Simulation summary

FrTl2NbSe3S (Cm) by PET-MAD-S 1.6 (machine-learned potential) => v_t (polycrystal) 0.999 km/s, Debye temperature derived from elastic moduli 102.8 K
Y2SbO2 (I4/mmm) by r2SCAN => mass density 5.613 g cm⁻³, average distance from each atom to its closest neighbor 2.476 angstrom, unit-cell edge length a 3.842 angstrom, cell parameter along the c axis 13.29 angstrom, ⟨d⟩ from the Y site to its 4 NNs 2.219 angstrom
Mn4Fe2GeSi (P-4m2), under 16 GPa pressure by r2SCAN (remark: doubtful; without LO-TO splitting) => highest optical phonon frequency at Γ 392 cm^-1
zinc-blende CdS (F-43m), +1% uniaxial strain along [001] by r2SCAN50 => theoretical lowest direct bandgap 4.571 eV [measured: unstrained CdS (sphalerite, F-43m): band gap 2.42 eV (298 K)]
Al2GeS (I-42d), -1% isotropic strain within the (110) plane by PBEsol => minimum optical phonon frequency ω_min at the Γ point (imaginary modes negative) 84.69 cm^-1
CdZnS2 (P-4m2), at 1 GPa by PBEsol => theoretical lowest direct bandgap 1.391 eV
ScInN2 (P4/nmm) by r2SCAN => compression modulus 198 GPa
Mg2NiN2 (C2/m), -1.5% isotropic strain within the (001) plane by vdW-DF-cx (remark: doubtful: it relaxed to a cell whose proportions differ from the given one's by over 8%) => atomic volume 11.7 Å3/atom
GaAl2N3 (I4/mmm), -0.8% isotropic strain within the (001) plane by PET-OMAD-S (machine-learned potential) => atomic volume 8.6 Å3/atom
BeZn3TeS3 (Cm) by PBEsol => compression modulus 73 GPa
chalcopyrite ZnSiN2, +2% isotropic strain within the (110) plane by PET-MAD-S 1.6 (machine-learned potential) (remark: without LO-TO splitting) => highest optical phonon frequency at Γ 852 cm^-1
Sc2HfZrN2O4 (C2) by PBEsol => compression modulus 193 GPa
BaNiSnSb (Cmcm) by HSE06 => atomic volume 26.0 Å3/atom
SrCaRu2P2 (Imma) by optB88-vdW (remark: doubtful: the cell and its end members may not have kept one structure) => mixing enthalpy with respect to P4/nmm SrRuP and P4/nmm CaRuP 13.66 meV per atom
GeSi5C6 (P3m1), lattice parameters set to SnSi5C6 values by r2SCAN => average distance from each atom to its closest neighbor 1.932 angstrom, ⟨d⟩ from the Ge site to its 4 NNs 1.980 angstrom
K2Li2SnTe4 (Fmm2) by PBEsol => direction-averaged hole mass m_h (harmonic mean) 0.626 m₀, shear modulus (VRH average) 10.79 GPa, Hill-averaged Young's modulus 27.05 GPa, isotropic Poisson ratio (VRH) 0.253, polycrystalline longitudinal elastic wave velocity v_l 2.743 km/s
Cs2SrMnI2Br4 (I4/mmm) by HSE06 => largest local spin magnetic moment μ_spin 4.664 Bohr magnetons
Hf3C (Immm) by r2SCAN+SOC => theoretical bandgap energy 0.00 eV
TlScF6 (R-3), under 10 GPa pressure by HSE06 => volume change -27.95 %
TiRhIr2Al8 (P4/mmm) by PBEsol => atomic volume 17.5 Å3/atom
BaIr (R-3m), at 8 GPa by vdW-DF => N(E) within ~0.2 eV of E_F 0.633 states/eV per atom, average Fermi velocity 2.573 10⁵ m/s, largest local spin magnetic moment μ_spin 0.000 Bohr magnetons
ScBiO4 (C2/c), lattice parameters set to YBiO4 values by HSE06 => theoretical bandgap energy 2.19 eV
BaSrF4 (P4/mmm) by r2SCAN => atomic volume 18.1 Å3/atom
HfFeIrAl (F-43m) by TM (remark: doubtful) => conduction-band effective mass 0.36 m₀